[RPBE-D3//r2SCAN+rVV10] SiHMe3 adsorbed on hydroxylated α-Al2O3(0001), with 15.3 bridging OH per nm², associative (non-dissociative) adsorption at 0.73 nm⁻² (remark: not checked against measurements): E_slab+ads − E_slab − E_ads,free = -0.48 eV
[rev-vdW-DF2] PF3 on Ru(0001) with 5.9 preadsorbed P atoms per nm², slab cell with a surface area of 1.02 nm² (remark: this method missed its lab check on clean surfaces; the surface itself rearranges; an adsorbed state may be short-lived): chemisorption or physisorption energy (negative if bound) = -1.44 eV, adsorption energy difference from the bare surface (positive if weaker) = 0.37 eV
[rev-vdW-DF2//r2SCAN+rVV10] MoF6/fluorinated m-HfO2(-111) (18.3 F nm⁻²), associative (non-dissociative) adsorption at 0.76 nm⁻² (remark: not checked against measurements; the surface is metastable, as it has a lower form; a bond of the surface opens): E_slab+ads − E_slab − E_ads,free = -0.28 eV
[RPBE-D3//r2SCAN+rVV10] SiMe3(NEt2) adsorbed on amorphous SiO2 with 2.1 OSiMe3 and 2.1 OH per nm², associative (non-dissociative) adsorption at 0.69 nm⁻² (remark: not checked against measurements; one small patch, and a learned potential made the glass; the surface is metastable, as it has a lower form): E_slab+ads − E_slab − E_ads,free = -0.70 eV
[ωB97M-V//r2SCAN+rVV10] Si(100)-(2×1) with one NH2 and one H on each dimer (NH2 all on the same side of the row) and adsorbed CF4, associative (non-dissociative) adsorption at 0.85 nm⁻² (remark: not checked against measurements): E_slab+ads − E_slab − E_ads,free = -0.17 eV
[r2SCAN+rVV10] trimethyl(pyrrolidino)silane adsorbed on bare RuO2(110), associative (non-dissociative) adsorption at 0.85 nm⁻² (remark: this method missed its lab check; the slab's magnetism is unchecked; the slab's magnetism is probably much exaggerated; at best metastable, as a reacted form is lower in r2SCAN+rVV10): E_slab+ads − E_slab − E_ads,free = -1.82 eV
[RPBE] HCHO on unpassivated, bare Co(0001), associative (non-dissociative) adsorption at 1.19 nm⁻² (remark: the same calculation in r2SCAN+rVV10 missed its lab check): E_slab+ads − E_slab − E_ads,free = -0.34 eV
[HSE06-D3//r2SCAN+rVV10] MgCp2 adsorbed on β-Si3N4(0001) with 6.0 NH2 and 6.0 NH per nm², associative (non-dissociative) adsorption at 0.67 nm⁻² (remark: not checked against measurements; partly dissociated, with a bond stretched by over 18%): E_slab+ads − E_slab − E_ads,free = -0.85 eV
[vdW-DF2] TiCl4 adsorbed on a bare IrO2(110) slab, associative (non-dissociative) adsorption at 0.83 nm⁻² (remark: the same calculation in r2SCAN+rVV10 missed its lab check; partly dissociated, with a bond stretched by over 18%; the thin slab distorts; at best metastable, as a reacted form is lower in r2SCAN+rVV10): E_slab+ads − E_slab − E_ads,free = -1.12 eV
[RPBE//rev-vdW-DF2] SiH2Cl2 on N(CH3)2-covered C54 TiSi2(111) (Si-terminated, initially 3.7 N(CH3)2/nm²), slab cell with a surface area of 1.36 nm² (remark: the same calculation in rev-vdW-DF2 missed its lab check on clean surfaces; an adsorbed state may be short-lived; it may split as it lands): chemisorption or physisorption energy (negative if bound) = 0.17 eV